According to DD-r2SCAN, the H–Al complex (H<sub>i</sub>–Al<sub>Si</sub>) in c-Si (charge-state-specific ground-state geometry) has a P<sub>min</sub> (q = 0), lowest principal value of the elastic dipole tensor P<sub>ij</sub> (P > 0 for expansion) of 6.4 eV, an intermediate eigenvalue of the elastic dipole tensor in charge state 0 (positive for lattice expansion) of 7.5 eV and a largest eigenvalue of the defect force-dipole tensor at charge 0 (positive when the defect expands the lattice) of 8.5 eV.